Simulation summary

When Fe3Co4Ge2 (P-3m1) is calculated with r2SCAN meta-GGA, the rms displacement at 298 K (Fe, c) is 0.063 Å, the rms displacement at 298 K (Fe, perpendicular to c) is 0.064 Å, the rms displacement at 298 K (Co, c) is 0.065 Å, the rms displacement at 298 K (Co, perpendicular to c) is 0.065 Å, the rms displacement at 298 K (Ge, c) is 0.066 Å and the rms displacement at 298 K (Ge, perpendicular to c) is 0.065 Å.

We ran r2SCAN+rVV10 on Ba3Mg2Sb4 (C2/m) and found that its mean phonon frequency is 115 cm-1, its Debye temperature of the mean phonon frequency is 221 K, its widest phonon gap is 44 cm-1, its zero point energy is 21.4 meV/atom and its isochoric specific heat at 298 K is 0.229 J/(g K).